Simulation summary

With DFT-HSE06, we obtain for Eu₂SBr₂ (R3̄m) a calculated smallest direct gap of 1.94 eV.
Calculations on Bi3Zn2Ta3O14 (R-3m) with DFT-r2SCAN yield an ab-plane hole mass of 4.0 m_e and a hole effective mass along [001] of 1.7 m_e.
Calculations on NpN2 (Fm-3m) with DFT-r2SCAN yield a mass density of 12.3 g cm⁻³.
With r2SCAN+rVV10, we obtain for AlCrTe4 (P2/m) a density of states at the Fermi energy including spin-orbit interaction of 0.60 per eV per atom.
With r2SCAN+rVV10, we obtain for spinel CdIn2Se4 (Fd-3m) a band gap pressure coefficient of 83.2 meV/GPa, a calculated hydrostatic deformation potential of the gap (dE_g/dlnV) of -5.28 eV, a calculated V(∂E_g^dir/∂V) of -5.87 eV and an inverse volume compressibility of 63.5 GPa.
Calculations on francium palladium bromide (Fr₂PdBr₆) (Fm3̄m) with DFT-HSE06 yield a calculated smallest direct gap of 1.63 eV, a calculated energy gap including spin-orbit interaction of 1.46 eV and a calculated minimum vertical band gap in the presence of SOC of 1.62 eV.
With DFT-r2SCAN, we obtain for Ba2Sr3Ga5Sn (P-6m2) a tin 5s occupation number per atom of 1.7, a Sn 5s-band center vs. E_F (occupied states) of -6.56 eV, a tin 5p occupation number per atom of 4.3 and a Sn 5p-band center vs. E_F (occupied states) of -1.13 eV.
Calculations on sodium indium plutonium iodide (NaIn₂PuI₆) (R3) with r2SCAN+rVV10 yield a spontaneous magnetization of 0.14 T.
With DFT-r2SCAN, we obtain for Nb₃V₂W₂ intermetallic (C2/m) a density of states at the Fermi energy including spin-orbit interaction of 1.11 per eV per atom and a cohesive energy with SOC of 6.20 eV atom⁻¹.
With DFT-r2SCAN, we obtain for ErAsSe (Pnma) an erbium 5d occupation number per atom of 2.0, an arsenic 4s occupation number per atom of 1.7, an As 4s-band center vs. E_F (occupied states) of -10.87 eV, an arsenic 4p occupation number per atom of 3.4, a selenium 4p occupation number per atom of 4.6 and a Se 4p-band center vs. E_F (occupied states) of -2.85 eV.
With DFT-r2SCAN, we obtain for LaPtIn4 (Cmcm) a density of states at the Fermi energy of 0.31 per eV per atom.
With r2SCAN+U, we obtain for Mg2NiO3 (Immm) an average QTAIM charge of Mg of 1.75 e, an average QTAIM charge of Ni of 1.25 e and an average QTAIM charge of O of -1.58 e.